Computed values

- Rb₃K₂CuAsP in R3m, #160: PET-OMat-S (machine-learned potential) G_Hill 11.14 GPa, E_Hill 27.43 GPa, ω_max(Γ) of the simulation cell 308.5 cm⁻¹, ΔH_mix relative to Rb₃K₂CuP₂ (R3̄m) and Rb₃K₂CuAs₂ (R3̄m) -0.106 meV/atom, isotropic Poisson ratio (VRH) 0.231, longitudinal sound velocity v_l (polycrystalline) 3.169 km/s
- Ta3Pt4 in I4/mmm, (110) surface, 9.5 Å film: hybrid DFT (HSE06) work function φ 4.89 eV
- K₂SiH₆ in Fm3̄m, #225, neutral V_Si, 36-atom cell: hybrid DFT (HSE06) calculated widest gap in the density of states around E_F 3.030 eV, calculated HOMO-LUMO gap 3.030 eV
- CuGeNO in Pmc2₁, #26, (010) surface plane, 13.5 Å film: DFT (PBEsol) ionisation energy 5.72 eV